Computed values

crystal & symmetry & system & functional & remark & lowest Γ-point phonon frequency excluding acoustic modes (imaginary reported as negative) [1/cm] \\
\hline
FeCu4CoAl6 & Amm2 & - & PET-OMat-S (machine-learned potential) & - & 56.96 \\
hexagonal BiK3 & P63/mmc & pressure: 1 GPa & PBEsol & - & 28.76 \\
ZnHg5Se5Te & Pmm2 & - & SevenNet-l3i5 (machine-learned potential) & - & 19.42 \\
PdIr2Zr & P4/mmm & - & PET-OMAD-S (machine-learned potential) & - & 125.3 \\
Hf2VSe6 & P-31m & - & rVV10 & - & 57.04 \\
Al9CuAg2 & C2/m & - & PET-OMat-S (machine-learned potential) & - & 38.76 \\
BiTi2YO6 & I4mm & - & PET-OMat-S (machine-learned potential) & - & 19.97 \\
SnAl4SiTe2 & I-4 & - & PET-OMat-S (machine-learned potential) & - & 62.59 \\
Ni3Ru3IrMo & P-4m2 & - & r2SCAN & - & 108.3 \\
In5Sn3 & P4/mmm & - & HSE06 & doubtful: it relaxed to a cell whose proportions differ from the given one's by over 8% & 19.12 \\
KIn6 & Pm-3m & - & LDA & - & -42.13 \\
CH3Cl & P21/c & pressure: 4 GPa & r2SCAN+D3(BJ) & - & 63.88 \\